Calculated properties

RbKPaCl6 (P-31c) by r2SCAN+rVV10 → local magnetic moment on Pa 0.93 μ_B